First-principles data

| Formula | Case | Functional | Remark | net Rh loading per cycle at T = 100 °C [atoms/nm²] | net Rh loading per cycle at T = 200 °C [atoms/nm²] | net Rh loading per cycle at T = 300 °C [atoms/nm²] | net Rh loading per cycle at T = 400 °C [atoms/nm²] |
|---|---|---|---|---|---|---|---|
| thermal ALD of Rh on Rh(111) from Rh(MeCp)(chd), then CH3CH(CH3)OH | doses: 10 Pa for 2 s then 100 Pa for 10 s, with 5 s purges, chd: 1,3-cyclohexadiene | a mean-field microkinetic model on r2SCAN+rVV10//rev-vdW-DF2 (worse than guessing on published processes) | this model missed its lab check; the model has no sink for the precursor's carbon, so any that stays limits growth; the slab's lower magnetic state isn't used; no growth of Rh, with solid C favoured; that may be false, as this functional puts deposition too far uphill | 0.00 | 0.00 | 0.00 | 0.00 |